First-principles data

[HISS] Mo2As2P (Imm2), Imm2 site ordering, fraction of unlike pairs = 30%: density of electronic states g(E) within roughly 0.4 eV on either side of the Fermi level = 0.186 states/eV per atom
[hybrid DFT (HSE06)] Pt2CoPdNi4Si4 (Amm2), +0.5% biaxial strain in the (001) plane: density of electronic states g(E) within roughly 0.4 eV on either side of the Fermi level = 0.205 states/eV per atom, energy relative to the unstrained structure = 0.651 meV atom⁻¹, average in-plane stress (σxx + σyy)/2 (tensile > 0) = 1.658 GPa
[DFT (r2SCAN)] CoNi6Cu5 (Immm): density of electronic states g(E) within roughly 0.4 eV on either side of the Fermi level = 0.926 states/eV per atom, spin polarization around the Fermi energy = -61.50 %, largest single-site spin moment (m_max) = 2.162 Bohr magnetons
[DFT-PBEsol] Sn2Si4C3Ge3 (Pmm2): density of electronic states g(E) within roughly 0.4 eV on either side of the Fermi level = 0.075 states/eV per atom